Simulation summary

ωB97M-V//ωB97X-D3(BJ) gives gaseous RuH2F⁺ (quintet, rearranged, cation of: fluorodihydridoruthenium) (remark: the singlet is spin-contaminated, so the true gap may differ much) a singlet energy relative to the quintet (without ZPE) of 0.51 eV. B2GP-PLYP-D3(BJ)//ωB97X-D3(BJ) gives gaseous NbMe2⁻ (quintet, anion of: dimethylniobium) (remark: the singlet is spin-contaminated, so the true gap may differ much; a ground state's spin is unsure) a singlet energy relative to the quintet (without ZPE) of 0.21 eV. B2GP-PLYP-D3(BJ)//ωB97X-D3(BJ) gives gaseous Mo(PMe3)2 (name: bis(trimethylphosphine)molybdenum) (remark: the singlet is spin-contaminated, so the true gap may differ much) a singlet energy relative to the quintet (without ZPE) of 0.39 eV. r2SCAN-D4//ωB97X-D3(BJ) predicts that gaseous Cr(CO)3 (name: tricarbonylchromium) (remark: a ground state's spin is unsure) has a singlet energy relative to the quintet (without ZPE) of -0.17 eV and an E(triplet) − E(quintet) of 0.22 eV. PBE0-D3(BJ)//ωB97X-D3(BJ) gives gaseous IrO⁺ (quintet, cation of: iridium monoxide) (remark: the singlet is spin-contaminated, so the true gap may differ much) a singlet energy relative to the quintet (without ZPE) of 0.55 eV. B2GP-PLYP-D3(BJ)//ωB97X-D3(BJ) predicts that gaseous Mo(C2H4)(CO) (name: carbonyl(ethylene)molybdenum) (remark: a ground state's spin is unsure) has a singlet energy relative to the quintet (without ZPE) of -0.19 eV and an E(triplet) − E(quintet) of 0.13 eV. B2GP-PLYP-D3(BJ)//ωB97X-D3(BJ) predicts that gaseous MoCl2(PMe3)2 (name: dichlorobis(trimethylphosphine)molybdenum) (remark: the singlet is spin-contaminated, so the true gap may differ much; a ground state's spin is unsure) has a singlet energy relative to the quintet (without ZPE) of 0.18 eV. B2GP-PLYP-D3(BJ)//ωB97X-D3(BJ) gives gaseous RuF2(OH)⁻ (quintet, anion of: difluoro(hydroxo)ruthenium) (remark: the singlet is spin-contaminated, so the true gap may differ much; a ground state's spin is unsure) a singlet energy relative to the quintet (without ZPE) of 0.72 eV. r2SCAN-D4//ωB97X-D3(BJ) predicts that gaseous MoSF⁻ (quintet, anion of: fluorosulfidomolybdenum) (remark: the singlet is spin-contaminated, so the true gap may differ much; a ground state's spin is unsure) has a singlet energy relative to the quintet (without ZPE) of 0.54 eV. PBE0-D3(BJ)//ωB97X-D3(BJ) predicts that gaseous RuCp⁻ (quintet, anion of: (cyclopentadienyl)ruthenium) (remark: the singlet is spin-contaminated, so the true gap may differ much; a ground state's spin is unsure) has a singlet energy relative to the quintet (without ZPE) of 0.29 eV. PBE0-D3(BJ)//ωB97X-D3(BJ) predicts that gaseous IrF2⁺ (quintet, cation of: iridium difluoride) (remark: the singlet is spin-contaminated, so the true gap may differ much) has a singlet energy relative to the quintet (without ZPE) of 0.58 eV. B2GP-PLYP-D3(BJ)//ωB97X-D3(BJ) gives gaseous RuOBr⁻ (quintet, anion of: bromooxoruthenium) (remark: the singlet is spin-contaminated, so the true gap may differ much) a singlet energy relative to the quintet (without ZPE) of 0.47 eV. B2GP-PLYP-D3(BJ)//ωB97X-D3(BJ) predicts that gaseous Ru(NH2)⁺ (quintet, cation of: amidoruthenium) (remark: the singlet is spin-contaminated, so the true gap may differ much) has a singlet energy relative to the quintet (without ZPE) of 0.56 eV. B2GP-PLYP-D3(BJ)//ωB97X-D3(BJ) predicts that gaseous IrFCl⁺ (quintet, cation of: chlorofluoroiridium) (remark: the singlet is spin-contaminated, so the true gap may differ much) has a singlet energy relative to the quintet (without ZPE) of 0.59 eV. r2SCAN-D4//ωB97X-D3(BJ) predicts that gaseous OsCl4 (name: osmium tetrachloride) (remark: a ground state's spin is unsure) has a singlet energy relative to the quintet (without ZPE) of 0.13 eV and an E(triplet) − E(quintet) of 0.27 eV. B2GP-PLYP-D3(BJ)//ωB97X-D3(BJ) gives gaseous W(PF3) (name: (trifluorophosphine)tungsten) (remark: the singlet is spin-contaminated, so the true gap may differ much; a ground state's spin is unsure) a singlet energy relative to the quintet (without ZPE) of 0.26 eV. ωB97M-V//ωB97X-D3(BJ) predicts that gaseous IrBr2⁺ (quintet, cation of: iridium dibromide) (remark: the singlet is spin-contaminated, so the true gap may differ much; a ground state's spin is unsure) has a singlet energy relative to the quintet (without ZPE) of 0.29 eV. B2GP-PLYP-D3(BJ)//ωB97X-D3(BJ) gives gaseous RuF4 (name: ruthenium tetrafluoride) a singlet energy relative to the quintet (without ZPE) of 0.68 eV and an E(triplet) − E(quintet) of 0.61 eV. r2SCAN-D4//ωB97X-D3(BJ) predicts that gaseous MoBr2(CO) (name: dibromo(carbonyl)molybdenum) (remark: the singlet is spin-contaminated, so the true gap may differ much) has a singlet energy relative to the quintet (without ZPE) of 0.27 eV. PBE0-D3(BJ)//ωB97X-D3(BJ) predicts that gaseous Ru(OMe)2 (name: dimethoxoruthenium) (remark: the singlet is spin-contaminated, so the true gap may differ much) has a singlet energy relative to the quintet (without ZPE) of 0.44 eV. B2GP-PLYP-D3(BJ)//ωB97X-D3(BJ) gives gaseous WCl(NH2) (name: amidochlorotungsten) (remark: the singlet is spin-contaminated, so the true gap may differ much; a ground state's spin is unsure) a singlet energy relative to the quintet (without ZPE) of 0.48 eV. B2GP-PLYP-D3(BJ)//ωB97X-D3(BJ) predicts that gaseous Nb(SH)2⁻ (quintet, anion of: bis(sulfanyl)niobium) (remark: the singlet is spin-contaminated, so the true gap may differ much; a ground state's spin is unsure) has a singlet energy relative to the quintet (without ZPE) of 0.30 eV. r2SCAN-D4//ωB97X-D3(BJ) predicts that gaseous MoCpH2⁻ (quintet, anion of: (cyclopentadienyl)dihydridomolybdenum) (remark: the singlet is spin-contaminated, so the true gap may differ much) has a singlet energy relative to the quintet (without ZPE) of 0.45 eV. r2SCAN-D4//ωB97X-D3(BJ) predicts that gaseous MoMe(CO)⁻ (quintet, anion of: carbonyl(methyl)molybdenum) (remark: the singlet is spin-contaminated, so the true gap may differ much; a ground state's spin is unsure) has a singlet energy relative to the quintet (without ZPE) of 0.14 eV. r2SCAN-D4//ωB97X-D3(BJ) predicts that gaseous ReO⁺ (quintet, cation of: rhenium monoxide) (remark: the singlet is spin-contaminated, so the true gap may differ much; a ground state's spin is unsure) has a singlet energy relative to the quintet (without ZPE) of 0.47 eV. PBE0-D3(BJ)//ωB97X-D3(BJ) gives gaseous Mo(EtCp)H2⁻ (quintet, anion of: (ethylcyclopentadienyl)dihydridomolybdenum) (remark: the singlet is spin-contaminated, so the true gap may differ much; a ground state's spin is unsure) a singlet energy relative to the quintet (without ZPE) of 0.37 eV. r2SCAN-D4//ωB97X-D3(BJ) gives gaseous RuI3⁺ (quintet, cation of: ruthenium triiodide) (remark: the singlet is spin-contaminated, so the true gap may differ much; a ground state's spin is unsure) a singlet energy relative to the quintet (without ZPE) of 0.34 eV.